Computed values

| compound | symmetry | case | method | remark | result |
|---|---|---|---|---|---|
| trigonal ScGaAlN3 | P3m1 | under biaxial strain of +1.5% in the (0001) plane | DSH | - | theoretical min. direct gap 3.751 eV |
| monoclinic La3Pt6CuAu2 | C2/m | - | BEEF-vdW | doubtful: it includes the strain energy of another functional's geometry | enthalpy of formation -0.69 eV per atom |